MACE-MPA-0 (machine-learned potential) predicts that Mg2AuCd (Fm-3m, no. 225) has an E_f of -0.35 eV per atom.